Simulation summary

Q: What does DFT (r2SCAN) give for an O vacancy near the interface of SiO<sub>2</sub> on polar GaN surfaces (1.4 Å into the amorphous SiO2 from interface 2, the N face, (000-1), of GaN against SiO2) (remark: one site in one model; shallow levels aren't counted; includes a wider rearrangement of the stack)?
A: The q(E<sub>F</sub> = E<sub>VBM</sub>), GaN is 2 e and the thermodynamically stable charge state at E<sub>F</sub> = E<sub>CBM</sub> in GaN is 0.00 e.

Q: What does TASK give for an Al vacancy near the interface of pseudomorphic Al0.25Ga0.75N on GaN(0001) (6.1 Å into the Al0.25Ga0.75N from interface 2, the N face, (000-1), of GaN against Al0.25Ga0.75N, at a site bonded to 4 N) (remark: one site in one model; shallow levels aren't counted; the defect moves or rebonds away from this site)?
A: The q(E<sub>F</sub> = E<sub>VBM</sub>), GaN is 3 e and the thermodynamically stable charge state at E<sub>F</sub> = E<sub>CBM</sub> in GaN is -3 e.

Task: estimate the hybrid DFT (HSE06) result for an N-vacancy–2F complex near the interface of a Si<sub>3</sub>N<sub>4</sub> overlayer on the polar GaN faces (1.4 Å into the GaN from interface 1, the Ga face, (0001), of GaN against Si3N4) (remark: one site in one model; shallow levels aren't counted; the defect moves or rebonds away from this site; a charge that is stable in HSE06 wasn't tried in r2SCAN).
Answer: q(E<sub>F</sub> = E<sub>VBM</sub>), GaN 1 e and thermodynamically stable charge state at E<sub>F</sub> = E<sub>CBM</sub> in GaN -1 e

Q: What does HISS give for a Ga vacancy near the interface of HfO2 on GaN(0001) (6.1 Å into the GaN from interface 1, the Ga face, (0001), of GaN against HfO2, at a site bonded to 4 N) (remark: one site in one model; shallow levels aren't counted; the defect moves or rebonds away from this site; a broken-symmetry spin state)?
A: The q(E<sub>F</sub> = E<sub>VBM</sub>), GaN is 4 e and the thermodynamically stable charge state at E<sub>F</sub> = E<sub>CBM</sub> in GaN is -3 e.

Q: What does TASK give for Ca on Ga's site near the interface of Al2O3 on GaN(0001) (3.3 Å into the GaN from interface 1, the Ga face, (0001), of GaN against Al2O3) (remark: one site in one model; shallow levels aren't counted)?
A: The q(E<sub>F</sub> = E<sub>VBM</sub>), GaN is 0.00 e and the thermodynamically stable charge state at E<sub>F</sub> = E<sub>CBM</sub> in GaN is -1 e.